Calculated properties

We ran RPBE on the (001) surface plane of monoclinic Pd9Te4 (space group P21/c, #14) and found that its work function is 4.49 eV.
When Y8Al3N6 (space group P-3m1) is calculated with r2SCAN meta-GGA, the density ρ is 5.12 g cm⁻³, the E_hull (compound itself excluded from the hull) is 74 meV per atom, the cohesion energy is 5.74 eV/atom and the electronic DOS g(E_F) is 0.15 per eV per atom.
When Cu13O7 (space group C2/m) is calculated with r2SCAN+U+rVV10, the highest magnetic moment on any atom is 0.59 Bohr magnetons, the μ_0M_s is 0.00 T and the energy of the lowest non-ferromagnetic order relative to the ferromagnetic state is -9 meV per magnetic atom.
Experiment gives Cu2CdSiS4 (Pmn21) a band gap of 2.45 eV (wurtz-stannite, 300 K, indirect). We ran r2SCAN+rVV10 on orthorhombic Cu2CdSiS4 (space group Pmn21, #31) and found that its computed band gap E_g is 1.45 eV.
When the (110) surface plane of cubic LiTiPt2 (space group Fm-3m, #225) is calculated with r2SCAN meta-GGA, the work function is 4.28 eV.
When La2ScGaO6 (space group P21/c) is calculated with r2SCAN meta-GGA, the volume is 12.6 Å^3/atom.
We ran r2SCAN+rVV10 on rhombohedral ScBO (space group R-3m, #166) and found that its volume is 10.8 Å^3/atom.
When SrZn4S5 (space group P213) is calculated with a learned potential, on slabs that it relaxed and DFT didn't, the ⟨γ⟩_Wulff (MLIP-relaxed slabs, not DFT-relaxed) is 0.65 J/m², the surface area share of the dominant form in the equilibrium morphology (slabs relaxed by ML potential, not DFT) is 39 %, the flatness of the equilibrium crystal shape from slabs relaxed with a machine-learning potential rather than DFT is 1, the elongation of the Wulff polyhedron based on surface slabs relaxed by a machine-learned force field instead of DFT is 1 and the Wulff shape sphericity (MLIP-relaxed slabs, no DFT relaxation) is 0.97.
When LiCuAlBS4 (space group Pc) is calculated with r2SCAN meta-GGA, the enthalpy of formation is -0.93 eV/atom.
We ran DFT (PBEsol) on tetragonal Sr15Ti16N32 (space group P4mm, #99) and found that its bulk modulus B_0 is 126 GPa.
When rhombohedral Ba4Bi2InGaO12 (space group R-3, #148) is calculated with r2SCAN meta-GGA, the density ρ is 7.67 g cm⁻³, the E_hull (compound itself excluded from the hull) is 9 meV per atom and the cohesion energy is 4.75 eV/atom.
We ran r2SCAN meta-GGA on the (110) surface plane of C15 ScAl2 (space group Fd-3m, #227) and found that its work function is 4.16 eV.